r²SCAN gives half-Heusler LuNiBi (F-43m) a mass density of 11.47 g cm⁻³ and a cohesive energy E_c of 4.45 eV atom⁻¹.